Computed values

Within GW (G0W0 from PBE), PbSe (lead monoselenide) (Cmcm) (+2.4% axial strain in the [100] direction) is found to have a calculated energy band gap of 1.01 eV. When unstrained PbSe (cubic, Fm-3m) is measured, the band gap is 0.28 eV (298 K).
Within HSE06@PBE, ZrSnC2 (P-4m2) is found to have a calculated energy band gap of 1.26 eV.
Within rev-vdW-DF2, Ge2As2Te5 (P-3m1) (+1.5% [11-20] uniaxial strain, lateral dimensions fixed) is found to have a calculated energy band gap of 0.30 eV.
HgZnSTe (R3m) was studied in PBE0, where its calculated energy band gap equals 1.13 eV.
PbBi2TiO6 (R3) was studied in r²SCAN, where its calculated energy band gap equals 2.32 eV.
Within GGA-PBEsol, SiO2 (silicon(IV) oxide) (P3_121) (+1.2% biaxial strain parallel to (0001)) is found to have a calculated energy band gap of 5.66 eV. Experiment gives unstrained SiO2 (quartz, P3121) a band gap of 9.0 eV (approximate).
Al2NP (R3m) (-1.5% axial strain in the [0001] direction) was studied in DFT-LDA, where its calculated energy band gap equals 0.00 eV.
Within r²SCAN, Na2PtC2 (P-3m1) is found to have a calculated energy band gap of 0.47 eV.
Within PBE0@PBE, CdZnTe2 (Pmm2) (+1.5% biaxial strain in the (001) plane, other dimensions held) is found to have a calculated energy band gap of 2.08 eV.
cubic strontium titanium trioxide (Pm-3m) (+0.8% biaxial strain parallel to (001)) was studied in GW (G0W0 from PBE), where its calculated energy band gap equals 3.13 eV. When unstrained SrTiO3 (perovskite, Pm-3m) is measured, the band gap is 3.27 eV.
Within HSE06@PBE, rock-salt thallium monobromide is found to have a calculated energy band gap of 2.95 eV. In the lab, TlBr (CsCl type, Pm-3m) shows a band gap of 2.68 eV.
Ba4Y2ScSbSe10 (Cm) was studied in DFT-LDA, where its calculated energy band gap equals 1.03 eV.
La2MgSnO6 (Fm-3m) (at 10 GPa) was studied in HSE, where its calculated energy band gap equals 4.50 eV.
Within vdW-DF2, RhCo (R-3m) is found to have a calculated energy band gap of 0.00 eV.
Within PBE+D4, Ga8Te2Se3S3 (P3m1) (remark: doubtful: the gap is so narrow that the bands may be crossed or inverted) is found to have a calculated energy band gap of 0.11 eV.
PbGeSSe (Pmn2_1) was studied in GLLB-SC, where its calculated energy band gap equals 0.83 eV.
NaBS2 (sodium metathioborate) (Pmc2_1) was studied in GGA-PBE, where its calculated energy band gap equals 0.43 eV.
Within r²SCAN, In3GaSe4 (I-42m) (in the unit cell of In3GaTe4) is found to have a calculated energy band gap of 0.68 eV.
Within TPSS, a sheet of HgBr2 is found to have a calculated energy band gap of 2.26 eV.
A 2D form of WMoSe4 (uniaxial strain of +2.4% parallel to the shortest primitive vector, no Poisson relaxation) was studied in HSE06@PBE, where its calculated energy band gap equals 1.98 eV.
Within r²SCAN, SiGe (Pmma) (+1% biaxial strain parallel to (001)) is found to have a calculated energy band gap of 0.57 eV. In experiments on Si0.5Ge0.5 (alloy, amorphous), the optical gap is 1.45 eV (film, hydrogenated a-Si,Ge:H, about 50 at.% Ge, glow discharge, Tauc plot).
Ag3Cu3Sn2 (Pm) (-1% uniaxial strain along [001]) was studied in PBE+D3(BJ), where its calculated energy band gap equals 0.00 eV.
WMo3S4Te4 (Pm) (+1.5% biaxial strain in the (001) plane) was studied in HSE06@PBE, where its calculated energy band gap equals 0.96 eV.
Within HSE06@PBE, SnGeSe2 (Pmc21) (+1% biaxial strain in the (001) plane, other dimensions held) is found to have a calculated energy band gap of 1.18 eV.